LiTlSiF6 (P312) by DFT-r2SCAN -> ab-plane hole mass 2.1 m_e, hole eff. mass (c direction) 0.87 m_e
Ca4ZnIn2 (R-3m) by DFT-r2SCAN -> spectral extent of optical hyperbolicity 0.00 eV, mean imaginary part of the interband dielectric function from 800 to 2500 nm 30